Computed values

- TiF4 adsorbed on a bare RuAl(110) slab, coverage 1.00 per nm², intact: r2SCAN+rVV10 surface deformation energy 0.31 eV, E(adsorbate in adsorbed geometry) − E(relaxed free adsorbate) 3.46 eV, interaction energy between the deformed adsorbate and the deformed surface -5.42 eV, nonlocal dispersion contribution to the adsorption energy -0.39 eV, ΔE_ZPE on adsorption 0.01 eV, highest adsorbate harmonic frequency 722 cm⁻¹
- H2O adsorbed on H-terminated 4H-SiC(000-1), with one H on each top C atom, coverage 1.02 per nm², intact: r2SCAN+rVV10 surface deformation energy 0.01 eV, E(adsorbate in adsorbed geometry) − E(relaxed free adsorbate) 0.00 eV, interaction energy between the deformed adsorbate and the deformed surface -0.17 eV, nonlocal dispersion contribution to the adsorption energy -0.08 eV, ΔE_ZPE on adsorption 0.04 eV, highest adsorbate harmonic frequency 3879 cm⁻¹
- Ta(NMe2)5 adsorbed on Si(111), with one H on each top Si atom, coverage 0.87 per nm², intact: r2SCAN+rVV10 surface deformation energy 0.01 eV, E(adsorbate in adsorbed geometry) − E(relaxed free adsorbate) 0.06 eV, interaction energy between the deformed adsorbate and the deformed surface -0.60 eV, nonlocal dispersion contribution to the adsorption energy -0.54 eV
- CpH adsorbed on α-cristobalite SiO2(101) with 4.9 single silanols per nm², coverage 0.61 per nm², intact: r2SCAN+rVV10 surface deformation energy 0.06 eV, E(adsorbate in adsorbed geometry) − E(relaxed free adsorbate) 0.00 eV, interaction energy between the deformed adsorbate and the deformed surface -0.61 eV, nonlocal dispersion contribution to the adsorption energy -0.23 eV